| formula | symmetry | system | theory | result |
|---|---|---|---|---|
| AlNbReO6 | Cmmm, No. 65 | (100) face | DFT-r2SCAN | specific surface energy 1.24 J/m^2 |
| Zr5Bi3S | P63/mcm, No. 193 | - | r2SCAN+rVV10 | shear modulus μ 52 GPa; elastic modulus 136 GPa |
| CrSi2 | I4/mmm, No. 139 | (001) face, no spin | DFT-r2SCAN | specific surface energy 2.62 J/m^2 |
| ordered BeSe0.5S0.5 | P63mc, No. 186 | - | HSEsol | E_form -1.07 eV atom⁻¹ |
| Ca5Ag12CdTe12 | P-1, No. 2 | - | an optimally tuned hybrid (PBE-based) | tuned short-range exact-exchange admixture 32.3 %; Wannier spread Ω of the orbital used for tuning 3.19 Å² |
| ScSn2 | P6222, No. 180 | (20-21) face | DFT-r2SCAN | WF 3.80 eV |
| RbSc2B2O2 | P-6m2, No. 187 | - | DFT-r2SCAN | ρ 4.32 g/cm³; energy of cohesion 5.79 eV atom⁻¹; density of states at the Fermi level 0.147 per eV per atom |
| CaPdSn2O6 | Cmmm, No. 65 | - | r2SCAN+rVV10 | incompressibility 179 GPa |